Computed values

Al3VO6 (R-3) by r2SCAN+U, quasi-harmonic to first order -> directionally averaged coefficient of linear thermal expansion α_L at 300 K from r2SCAN+U 5.7 10⁻⁶/K, mean linear thermal expansion coefficient from 300 to 1000 K calculated with r2SCAN+U 7.6 10⁻⁶/K, thermodynamic Grüneisen parameter at 300 K from r2SCAN with a Hubbard U correction 1.34, αK_T at 300 K from r²SCAN+U 4.14 MPa/K